Simulation summary

Q: What does r2SCAN+rVV10 give for the reaction O-ZnCl* + H2O → O-Zn(OH)* + HCl (co-reactant's ligand exchange; following O-H* + ZnCl2 → O-ZnCl* + HCl; the grafted Zn is bonded to one O and one OH of the surface) on hydroxylated rutile-SnO2(110) carrying 4.7 terminal OH nm⁻² and 4.7 bridging OH nm⁻² (1.29 nm² surface cell) (remark: other bonds change too; sensitive to the slab's thickness)?
A: The ZPE correction to the reaction energy, separated reactants → separated products is -0.01 eV.

Task: estimate the r2SCAN+rVV10 result for the reaction O-GaMe2* + OH → O-GaMe(CH2)* + H2O (hydrogen abstraction by a radical; following O-H* + GaMe3 → O-GaMe2* + CH4; the grafted Ga is bonded to one O and one OH of the surface) on hydroxylated α-cristobalite SiO2(101) (single silanols, 4.9 OH/nm²) (1.63 nm² supercell).
Answer: ZPE correction to the reaction energy from separated reactants to separated products -0.01 eV

Q: What does r2SCAN+rVV10 give for the etch step (*Si)2GeH2 → the surface without it + GeH2(g) (GeH2 leaving; once the site has reacted with 1 H2) on H-terminated Si0.5Ge0.5(100)-(2×1) with one H per dimer atom (at the Ge that starts bonded to H at 1.53, H at 1.54, Si at 2.39 and Si at 2.40 Å, whose 2.40 Å bond breaks, whose 2.39 Å bond breaks, 1.22 nm² cell) (remark: one random arrangement of the alloy)?
A: The zero-point correction to the reaction energy to the separated products is -0.18 eV.

Q: What does r2SCAN+rVV10 give for the etch step (*Ge)GeH3 + H(g) → *Ge• + GeH4(g) (H• breaking the last Ge-Ge back bond; once the site has reacted with 2 H2) on Ge(110) with one H on each top Ge atom (1.36 nm² surface cell)?
A: The ZPE correction to the reaction energy (separated reactants → separated products) is 0.15 eV.

Q: What does r2SCAN+rVV10 give for the ligand transfer Cl* + Sn(acac)2 → acac* + SnCl(acac), which hands acac to a top Cu atom (originally bonded to 4 Cl) on (001) CuCl2 (1.67 nm² surface cell) (remark: a lower magnetic state may exist; its electronic state is in doubt; the product has a lower form)?
A: The ZPE correction to the reaction energy (separated reactants → separated products) is -0.05 eV.

Task: estimate the r2SCAN+rVV10 result for the reaction WF5* → WF4* + F* (further dissociation; following WF6 → WF5* + F*; the grafted W is bonded to two O of the surface) on clean monoclinic HfO2(-111) (1.31 nm² surface cell).
Answer: change in the calculated reaction energy on including ZPE 0.00 eV

Q: What does r2SCAN+rVV10 give for the etch step *TiBr + *Br → TiBr2(g) (the Ti is an adatom, and takes Br from the terrace) on Br-covered Ti(0001) (0.8 Br atoms per nm² on the terrace) (1.19 nm² surface cell) (remark: other bonds change too; r2SCAN+rVV10's magnetism here may be an artefact; the open-shell product is less sure)?
A: The zero-point correction to the reaction energy to the separated products is -0.04 eV.

Task: estimate the r2SCAN+rVV10 result for the reaction Ti-O + HCl → Ti-Cl + H-O of one molecule with one Ti-O bond in TiO2 glass (for one representative 1.92 Å Ti–O bond, attacked Ti coordinated by 6 O, leaving O by 3 Ti, at 102° and 160° to the breaking bond) (remark: a learned potential made the glass; other bonds change too; the molecule splits at another bond first; the attacked bond doesn't fully break).
Answer: ΔZPE of reaction (vs. free molecule + bare glass) 0.18 eV